Computed values

compound & space group & functional & remark & E_f [eV/atom] \\
\hline
AuAlTe2 & I-42d & LAK & - & -0.36 \\
Cd3ZnS3Se & Pm & PBEsol & - & -0.65 \\
In5ScN6 & P31m, trigonal & r2SCAN & doubtful: two programs disagree under PBEsol & -0.39 \\
LaZrGe & P4/nmm, tetragonal & PBEsol & - & -0.68 \\
Li2TlCl3 & Immm, orthorhombic & HSE06 & - & -1.65 \\
Y3Al & Pm-3m, cubic & PET-OMat-S (machine-learned potential) & - & -0.19 \\
Co4Ti3Ni & Im-3m, cubic & PBEsol & - & -0.34 \\
Zr3SSeTe4 & P3m1 & LDA & doubtful: it includes the strain energy of another functional's geometry & -1.05 \\
CsRbMg2As2 & P4mm, tetragonal & LDA & - & -0.81 \\
TaCu5 & P-62m & HSE06 & - & 0.13 \\
Zr2PdAg3In2 & P-4m2, tetragonal & r2SCAN & - & -0.33 \\
ordered NbGa0.5Al1.5 & R-3m, rhombohedral & HSE06 & - & -0.32 \\